With r²SCAN+D4, averaged at 300 K, we obtain for AgHg2AlSe4 [I-42m, tetragonal] a direction-averaged hole mass of 1.15 m_0.

Calculations on Li3Pd2 [R-3m, rhombohedral] with DFT-r2SCAN yield a formation energy of -0.35 eV atom⁻¹.

With PBEsol with the coupling to phonons, we obtain for NaGaSi [P4/nmm, tetragonal] a γ of 1.92 mJ/(mol K²).

Calculations on SrRh4Zn6 [P-6m2, hexagonal] (wavelength: 633, thickness: 10) with PBEsol, for the best-conducting or the mean polarisation yield a lowest plasmon energy (best-conducting or mean polarization) of 12.30 eV.